DFT results

According to RPBE//r2SCAN+rVV10, β-Si3N4(10-10) with 4.5 NH2 and 4.5 NH per nm², after replacing 4.5 NH2 per nm² by F (1.32 nm² cell) has a change in vacuum level on surface modification, aligned to the potential in the slab interior of 1.73 eV.
According to HSE06//r2SCAN+rVV10, rearranged fluorinated hex-La2O3(0001) with F, F-substituted at 3.3 O per nm² (2 F per O) (surface area of 1.20 nm² per cell) (remark: a rebuilt layer, which a real surface needn't reach; the slab may be too thin) has a change in vacuum level on surface modification, aligned to the potential in the slab interior of 0.41 eV.